Formula & Space group & Theory & Result \\
\hline
knebelite (MnFeSiO4) & - & DFT-HSE06 & theoretical minimum direct band gap 3.13 eV \\
NbFe6P4 & P-6m2 & DFT-r2SCAN & average Bader volume per Nb atom 13.4 Å3; average Bader volume per Fe atom 9.8 Å3; average Bader volume per P atom 14.2 Å3 \\
triclinic Y7Cu3Te12 & P1, #1 & r2SCAN+rVV10 & electron band mass 0.41 m_0 \\
monoclinic KLiAgBr3 & P21/m, #11 & r2SCAN+rVV10 & m*_DOS (electrons) 0.44 m_0; effective conduction band density of states (300 K) 7.2e+18 per cm³; ΔE to next CB 1.57 eV; effective hole mass 3.4 m_0; density of states effective mass of holes 8.0 m_0; valence-band effective DOS at 300 K 5.6e+20 per cm³ \\